When substitutional Si in a sheet of C (1.85% Si) is calculated with hybrid DFT (HSE06) (remark: doubtful: the k-mesh, or the interpolation on it, may be too coarse), the electron affinity is 4.3 eV. When the (0001) surface of beta-Ge₃N₄ (#176) (7.7 Å film) is calculated with DFT (PBEsol), the electron affinity is 5.1 eV. When the (112̄0) surface of Cd₂PCl (#160) (6.5 Å film) is calculated with DFT (r2SCAN), the electron affinity is 3.8 eV. When a Te atom occupying a S lattice site in a sheet of GaS (gallium sulfide) (1 in 18) is calculated with hybrid DFT (HSE06) (remark: doubtful), the electron affinity is 3.3 eV. We ran LAK on the (11-20) surface of Al2PAs (R3m) (7.9 Å film) and found that its electron affinity is 4.0 eV. We ran DFT-LDA on the (100) surface of Li₂Sr₂CTe (#31) (6.2 Å film) and found that its electron affinity is 3.0 eV. When PbSe (Fm-3m) is measured, the electron affinity is 4.2 eV. We ran DFT-LDA on a two-dimensional (2D) nanosheet of PbSe (lead selenide) (#63) (3 layers) and found that its electron affinity is 3.7 eV. We ran HSE06@PBE on the (001) surface of ordered Ge₀.₅Sn₀.₅O₂ (#14) (10.3 Å film) and found that its electron affinity is 5.9 eV. We ran hybrid DFT (HSE06) on the (101̄1) surface of lonsdaleite Ge (7.7 Å film, hydrogen-capped) and found that its electron affinity is 3.2 eV. We ran DFT-LDA on a two-dimensional (2D) nanosheet of ordered SnS₀.₅Se₀.₅ (#38) (2 layers) (remark: doubtful) and found that its electron affinity is 3.8 eV. Measurements on Si3N4 (amorphous) find an electron affinity of 2.1 eV. When the (0001) surface of beta-Si₃N₄ (4.4 Å film) is calculated with DFT (PBEsol), the electron affinity is 4.6 eV. When the (0001) surface of alpha-quartz BeF₂ (#152) (12.2 Å film) is calculated with DFT (PBEsol), the electron affinity is 2.7 eV. In experiments on GaAs (F-43m), the electron affinity is 4.07 eV (p-type). We ran DFT (r2SCAN) on the (112̄0) surface of WZ GaAs (6.0 Å film) and found that its electron affinity is 4.5 eV. When a sheet of H2NiO2 (P-3m1) (3 layers) is calculated with PW91, the electron affinity is 1.4 eV. When the (100) surface of Ga2AlNP2 (Imm2) (5.5 Å film) is calculated with DFT (PBE), the electron affinity is 4.7 eV. We ran DFT-LDA on a sheet of W2SSe3 (Pmc21) (2 layers) (remark: doubtful) and found that its electron affinity is 4.4 eV.